Calculated properties

Mg2VF6 (P42/mnm) by r²SCAN+U -> magnesium electric field gradient (V_zz) 0.64 ×10²¹ V/m², quadrupole asymmetry parameter for magnesium 0.45, size of the Mg NMR quadrupolar coupling C_Q 3.07 MHz, highest zero-field quadrupole resonance frequency of the Mg nuclei 0.889 MHz, vanadium electric field gradient (V_zz) 1.36 ×10²¹ V/m², quadrupole asymmetry parameter for vanadium 0.93
Zn2Pt3Y (P6/mmm, #191) by DFT-r2SCAN -> yttrium electric field gradient (V_zz) 2.64 ×10²¹ V/m², quadrupole asymmetry parameter for yttrium 0.00, zinc electric field gradient (V_zz) -6.97 ×10²¹ V/m², quadrupole asymmetry parameter for zinc 0.00, size of the Zn NMR quadrupolar coupling C_Q 20.6 MHz, highest zero-field quadrupole resonance frequency of the Zn nuclei 6.17 MHz
VCrCo (P4/nmm) by DFT-r2SCAN -> vanadium electric field gradient (V_zz) 0.65 ×10²¹ V/m², quadrupole asymmetry parameter for vanadium 0.00, size of the V NMR quadrupolar coupling C_Q 0.817 MHz, highest zero-field quadrupole resonance frequency of the V nuclei 0.175 MHz, chromium electric field gradient (V_zz) 0.24 ×10²¹ V/m², quadrupole asymmetry parameter for chromium 0.00
Mg3K2SiP4 (C222, #21) by DFT-r2SCAN -> phosphorus electric field gradient (V_zz) 6.83 ×10²¹ V/m², quadrupole asymmetry parameter for phosphorus 0.39
FeCsS2 (Immm, #71) by r²SCAN+rVV10 -> cesium electric field gradient (V_zz) 6.51 ×10²¹ V/m², quadrupole asymmetry parameter for cesium 0.12, size of the Cs NMR quadrupolar coupling C_Q 0.540 MHz, highest zero-field quadrupole resonance frequency of the Cs nuclei 0.116 MHz, iron electric field gradient (V_zz) -2.05 ×10²¹ V/m², quadrupole asymmetry parameter for iron 0.18
C9H7NO4 (P21) by r²SCAN+rVV10 -> nitrogen electric field gradient (V_zz) -2.44 ×10²¹ V/m², quadrupole asymmetry parameter for nitrogen 0.13, size of the N NMR quadrupolar coupling C_Q 1.21 MHz, highest zero-field quadrupole resonance frequency of the N nuclei 0.945 MHz
Sc4GeC2Bi (P-6m2, #187) by DFT-r2SCAN -> bismuth electric field gradient (V_zz) -81.7 ×10²¹ V/m², quadrupole asymmetry parameter for bismuth 0.00, size of the Bi NMR quadrupolar coupling C_Q 834 MHz, highest zero-field quadrupole resonance frequency of the Bi nuclei 139 MHz
Ba2CaMoO6 (Fm-3m) by DFT-r2SCAN -> barium electric field gradient (V_zz) 0.00 ×10²¹ V/m², calcium electric field gradient (V_zz) 0.00 ×10²¹ V/m², molybdenum electric field gradient (V_zz) 0.00 ×10²¹ V/m², oxygen electric field gradient (V_zz) -0.54 ×10²¹ V/m², quadrupole asymmetry parameter for oxygen 0.00, size of the O NMR quadrupolar coupling C_Q 0.334 MHz
NiBa2P3 (P2_1/c, #14) by DFT-r2SCAN -> nickel electric field gradient (V_zz) 3.88 ×10²¹ V/m², quadrupole asymmetry parameter for nickel 0.67, size of the Ni NMR quadrupolar coupling C_Q 15.2 MHz, highest zero-field quadrupole resonance frequency of the Ni nuclei 8.16 MHz
ScYLa2Sb4 (P2/m, #10) by r²SCAN+rVV10 -> yttrium electric field gradient (V_zz) -0.36 ×10²¹ V/m², quadrupole asymmetry parameter for yttrium 0.35, scandium electric field gradient (V_zz) -0.12 ×10²¹ V/m², quadrupole asymmetry parameter for scandium 0.63, size of the Sc NMR quadrupolar coupling C_Q 0.643 MHz, highest zero-field quadrupole resonance frequency of the Sc nuclei 0.132 MHz
Ga4Pt3NiY2 (P-4m2, #115) by DFT-r2SCAN -> yttrium electric field gradient (V_zz) 4.76 ×10²¹ V/m², quadrupole asymmetry parameter for yttrium 0.02, nickel electric field gradient (V_zz) -1.92 ×10²¹ V/m², quadrupole asymmetry parameter for nickel 0.00, size of the Ni NMR quadrupolar coupling C_Q 7.51 MHz, highest zero-field quadrupole resonance frequency of the Ni nuclei 3.75 MHz
PtCu2Al6 (Immm) by DFT-r2SCAN -> copper electric field gradient (V_zz) -0.24 ×10²¹ V/m², quadrupole asymmetry parameter for copper 0.05, size of the Cu NMR quadrupolar coupling C_Q 1.27 MHz, highest zero-field quadrupole resonance frequency of the Cu nuclei 0.635 MHz
AlHgNaCl4 (P2_1/m, #11) by r²SCAN+rVV10 -> sodium electric field gradient (V_zz) 0.45 ×10²¹ V/m², quadrupole asymmetry parameter for sodium 0.51, size of the Na NMR quadrupolar coupling C_Q 1.13 MHz, highest zero-field quadrupole resonance frequency of the Na nuclei 0.590 MHz, aluminum electric field gradient (V_zz) -1.10 ×10²¹ V/m², quadrupole asymmetry parameter for aluminum 0.01
BaAu3Si2 (C2/m) by DFT-r2SCAN -> barium electric field gradient (V_zz) 2.54 ×10²¹ V/m², quadrupole asymmetry parameter for barium 0.13, size of the Ba NMR quadrupolar coupling C_Q 14.5 MHz, highest zero-field quadrupole resonance frequency of the Ba nuclei 7.27 MHz, silicon electric field gradient (V_zz) 3.52 ×10²¹ V/m², quadrupole asymmetry parameter for silicon 0.41
MgMnGe (P4/nmm) by DFT-r2SCAN -> magnesium electric field gradient (V_zz) -1.01 ×10²¹ V/m², quadrupole asymmetry parameter for magnesium 0.00, size of the Mg NMR quadrupolar coupling C_Q 4.84 MHz, highest zero-field quadrupole resonance frequency of the Mg nuclei 1.45 MHz, manganese electric field gradient (V_zz) 1.49 ×10²¹ V/m², quadrupole asymmetry parameter for manganese 0.00
Hf6SiBi2 (P-62m) by DFT-r2SCAN -> silicon electric field gradient (V_zz) -2.66 ×10²¹ V/m², quadrupole asymmetry parameter for silicon 0.00, bismuth electric field gradient (V_zz) 2.68 ×10²¹ V/m², quadrupole asymmetry parameter for bismuth 0.00, size of the Bi NMR quadrupolar coupling C_Q 27.4 MHz, highest zero-field quadrupole resonance frequency of the Bi nuclei 4.57 MHz